Computed values

| Formula | Symmetry | System | Method | Result |
|---|---|---|---|---|
| Ho5NiPb3 | P63/mcm | - | DFT (r2SCAN) | unscreened plasma energy of free electrons 2.29 eV; least unscreened plasma energy over polarisations 1.77 eV; lowest plasmon 12.95 eV; sunlight absorbed by an opaque piece 48 %; daylight through a 10 nm film 29 %; width of hyperbolic range 0.00 eV |
| GaCuI$_{2}$Br$_{2}$ | P1, no. 1 | - | hybrid DFT (HSE06) | calculated band gap 3.15 eV |
| Al$_{2}$GaCu$_{2}$ | Pmmn, no. 59 | - | DFT (r2SCAN) | electrons per atom (filled shells, Cu 3d) 9.7; band centre from the Fermi level (filled shells, Cu 3d) -4.52 eV; electrons per atom (filled shells, Ga 4s) 1.1; band centre from the Fermi level (filled shells, Ga 4s) -7.44 eV; electrons per atom (filled shells, Ga 4p) 2.5; band centre from the Fermi level (filled shells, Ga 4p) -4.37 eV |
| BaSr6Bi3Fe3O16 | I4mm | - | r2SCAN+U | sizes of spin moments (with spin-orbit coupling, Fe) 3.72 μB |
| BaO | P6$_{3}$/mmc, no. 194 | - | r2SCAN+rVV10 shifted to the HSE06 gap | onset of direct absorption at 1 per μm 4.10 eV; calculated onset above band gap 0.61 eV; onset of direct absorption at 10 per μm 5.14 eV; direct absorption at 589 nm 0.00 per μm; efficiency of an ideal solar cell 0.5 μm thick by direct absorption 0.0 % |
| Sr$_{4}$LaO$_{10}$B$_{3}$ | Cm, no. 8 | - | DFT (r2SCAN) | electron density of states mass 0.60 m_e; effective density of conduction states at 300 K 1.2e+19 per cm³; distance to the next conduction band 0.78 eV; hole mass 5.1 m_e; hole density of states mass 5.7 m_e; effective density of valence states at 300 K 3.4e+20 per cm³ |
| VNi4Pt | P21/m | - | DFT (r2SCAN) | states at the Fermi level per eV per atom of its element (V 3d) 0.96; states at the Fermi level per eV per atom of its element (Ni 3d) 0.88; states at the Fermi level per eV per atom of its element (Pt 5d) 0.50 |
| AlI$_{3}$O$_{9}$ | P6$_{3}$, no. 173 | - | DFT (r2SCAN) | gap slope with pressure -37.1 meV/GPa; calculated gap slope with log volume 1.37 eV; calculated least direct gap slope with log volume 1.35 eV; hydrostatic bulk modulus 36.9 GPa |
| Hf$_{2}$CuNaSe$_{5}$ | Cmcm, no. 63 | - | DFT (r2SCAN) | energy above hull 0.0 meV/atom; cohesive energy 4.71 eV/atom; density 6.53 g/cm³; formation energy with spin-orbit coupling -1.340 eV/atom |
| Pd7SnAs2Te2 | I4/mmm | 119Sn Mössbauer spectrum | DFT (r2SCAN) | isomer shift against CaSnO3 or SnO2 (Sn) 1.64 mm/s; quadrupole splitting (Sn) -0.26 mm/s; field gradient Vzz (Sn) 3.20 ×10²¹ V/m²; field gradient's asymmetry (Sn) 0.00 |
| CrKBrCl$_{2}$ | P4/mmm, no. 123 | - | hybrid DFT (HSE06) | sizes of the largest moments within atomic spheres (Cr) 3.50 μB |
| Mn$_{2}$CuS$_{4}$ | Fd$\bar{3}$m, no. 227 | - | r2SCAN + SOC | orbital moments (spins along a, Cu) 0.015 μB |
| Sr2Ca3Ga5Si5 | P-6m2 | - | DFT (r2SCAN) | colour CIELAB (L*) 71; colour CIELAB (a*) -6; colour CIELAB (b*) 0.00; colour CIELAB (C*) 6 |
| Ta$_{5}$Ti$_{5}$Ge$_{6}$ | Amm2, no. 38 | - | DFT (r2SCAN) | absorption of a small sphere in water (400 to 700 nm) 12 μm²/μm³; absorption of a small sphere in water (700 to 1350 nm) 5.0 μm²/μm³ |
| Co$_{3}$NiO$_{8}$ | C2/m, no. 12 | - | r2SCAN+U | distance to the next valence band of its spin 0.00 eV |
| Ce$_{3}$CaRb$_{3}$Se$_{8}$ | R$\bar{3}$m, no. 166 | - | r2SCAN+rVV10 | mean Bader basin volume (Rb) 29.6 Å³; mean Bader basin volume (Ca) 14.1 Å³; mean Bader basin volume (Ce) 20.1 Å³; mean Bader basin volume (Se) 40.3 Å³ |